Calculated properties

At the DFT-PBEsol level, rhombohedral Zr4NbC5 in #166 shows an electronic density of states near the Fermi level (within about 0.4 eV) of 0.234 states/eV per atom, an isotropic shear modulus μ (Hill approximation) of 182.6 GPa, an E_Hill of 441.3 GPa, an elastic tensor component C11 of 488.2 GPa, an elastic tensor component C12 of 126.5 GPa and an elastic tensor component C13 of 142.4 GPa. At the DFT-PBEsol level, a neutral copper monovacancy (VCu) in orthorhombic Hf4PdCu in #65 (36-atom cell) shows an electronic density of states near the Fermi level (within about 0.4 eV) of 0.664 states/eV per atom. According to DFT-PBEsol, a neutral antimony-on-gold antisite defect (SbAu) in tetragonal La2AuSb4 in #115 (28-atom cell) has an electronic density of states near the Fermi level (within about 0.4 eV) of 0.421 states/eV per atom. At the HISS level, a neutral palladium-on-gold antisite defect (PdAu) in trigonal PdAuSnBi in #156 (36-atom cell) shows an electronic density of states near the Fermi level (within about 0.4 eV) of 0.355 states/eV per atom. According to r2SCAN+D3(BJ), a neutral niobium-on-titanium antisite defect (NbTi) (next to 6 Nb and 8 Ti) in tetragonal TiNb in #139 (32-atom cell) has an electronic density of states near the Fermi level (within about 0.4 eV) of 1.531 states/eV per atom. At the optB88-vdW level, tetragonal Y2Pd3RhGe4 in #115 shows an electronic density of states near the Fermi level (within about 0.4 eV) of 0.505 states/eV per atom. At the r2SCAN-L level, As substituting for Ti in 1T-TiSe2 in P-3m1 (1 in 9) shows an electronic density of states near the Fermi level (within about 0.4 eV) of 0.271 states/eV per atom. According to DFT-PBEsol, a neutral Pt-on-Pd antisite (site 7 of 7) in Pt3Pd13 in Amm2 (32-atom cell) has an electronic density of states near the Fermi level (within about 0.4 eV) of 1.648 states/eV per atom. According to mBEEF, a neutral C-on-N antisite in NbMo3C2N2 in P-6m2 (32-atom cell) has an electronic density of states near the Fermi level (within about 0.4 eV) of 0.266 states/eV per atom. According to HISS, a neutral As interstitial in Sc4As3S in Cmmm (32-atom cell) has an electronic density of states near the Fermi level (within about 0.4 eV) of 0.186 states/eV per atom. At the DFT-PBEsol level, Cu substituting for Mn in ScMnPd6 in P4/mmm (1 in 4) shows an electronic density of states near the Fermi level (within about 0.4 eV) of 0.854 states/eV per atom, a spin polarization near E_F of 2.44 %, a total magnetization of the cell of 12.48 Bohr magnetons and a maximum site-projected spin moment of 3.849 Bohr magnetons. According to r2SCAN+D3(BJ), a neutral Ge interstitial in Ir3PtGe4 in Pm (32-atom cell) has an electronic density of states near the Fermi level (within about 0.4 eV) of 0.178 states/eV per atom. At the DFT-HSE06 level, a substitutional tin impurity at the tantalum site (SnTa) in orthorhombic TaNbMnB4 in #44 (1 in 5) shows an electronic density of states near the Fermi level (within about 0.4 eV) of 0.193 states/eV per atom, a spin polarization near E_F of 1.79 %, a total magnetization of the cell of 13.77 Bohr magnetons and a maximum site-projected spin moment of 3.180 Bohr magnetons. At the optB86b-vdW level, monoclinic Ti2Ni3 in #12 shows an electronic density of states near the Fermi level (within about 0.4 eV) of 0.913 states/eV per atom. At the DFT-r2SCAN level, a substitutional cadmium impurity at the aluminum site (CdAl) (12-fold site) in monoclinic Co5Al6 in #12 (1 in 18) shows an electronic density of states near the Fermi level (within about 0.4 eV) of 0.415 states/eV per atom. At the DFT (LDA) level, a neutral titanium-on-vanadium antisite defect (Ti(V)) in tetragonal TiV4Mo3 in #123 (32-atom cell) shows an electronic density of states near the Fermi level (within about 0.4 eV) of 1.271 states/eV per atom.